DFT results

Crystal; System; Theory; Remark; Result
gaseous RuI4; name: ruthenium tetraiodide; ωB97M-V//ωB97X-D3(BJ); not checked against measurements; AIE 8.59 eV
gaseous SnCl3(NSi2H6); name: trichloro(disilylamido)tin; B2GP-PLYP-D3(BJ)//ωB97X-D3(BJ); "not checked against measurements; the ion is at best metastable"; AIE 9.39 eV
gaseous i-C3F7CN; name: heptafluoroisobutyronitrile; B2GP-PLYP-D3(BJ)//ωB97X-D3(BJ); "not checked against measurements; DFT may falsely share the charge between the ion's pieces"; adiabatic ionization energy (the cation is much stretched) 12.46 eV
gaseous LaBr(NH2); name: amidobromolanthanum; ωB97M-V//ωB97X-D3(BJ); not checked against measurements; AIE 5.30 eV
gaseous Ru(OMe)3; name: trimethoxoruthenium; ωB97M-V//ωB97X-D3(BJ); not checked against measurements; "AIE 7.75 eV; electron affinity (vertical) 0.79 eV"
gaseous BMeI; name: iodo(methyl)boron; CCSD(T)//ωB97X-D3(BJ); -; AIE 6.52 eV
gaseous Ir(NMe3); name: (trimethylamine)iridium; ωB97M-V//ωB97X-D3(BJ); not checked against measurements; ionization energy (adiabatic, cation rearranged) 5.95 eV
gaseous GeOI2; name: diiodooxogermanium; r²SCAN-D4//ωB97X-D3(BJ); not checked against measurements; "AIE 9.41 eV; adiabatic electron affinity EA_ad 2.81 eV"
gaseous Cu(OH)(Me-amd); name: (N,N'-dimethylacetamidinato)(hydroxo)copper; PBE0-D3(BJ)//ωB97X-D3(BJ); "not checked against measurements; a ground state's spin is unsure"; AIE 7.36 eV
gaseous SiFI; name: fluoroiodosilylene; r²SCAN-D4//ωB97X-D3(BJ); -; AIE 9.21 eV
gaseous RuH2(CO); name: carbonyldihydridoruthenium; PBE0-D3(BJ)//ωB97X-D3(BJ); "not checked against measurements; a ground state's spin is unsure"; ionization energy (adiabatic, cation rearranged) 8.11 eV
gaseous SBr2; name: sulfur dibromide; PBE0-D3(BJ)//ωB97X-D3(BJ); -; AIE 9.00 eV